DFT results

formula, symmetry, system, functional, result
AuBiNF, P3m1, -, PW91, calculated minimum direct band gap 0.826 eV
rhombohedral KLiTa2O6, "R32, no. 155", -, HSE06@PBE, calculated minimum direct band gap 4.391 eV
Heusler MnRu2Si, -, "(001) biaxial strain, ε = -1.5%", DFT (PBEsol), volume per atom 12.3 Å3/atom
cubic LaCoO3, -, -, DFT (r2SCAN), DOS near EF (about ±0.2 eV) 0.746 states/eV per atom; near-EF spin polarization -78.18 %; largest atomic spin magnetic moment 1.344 μ_B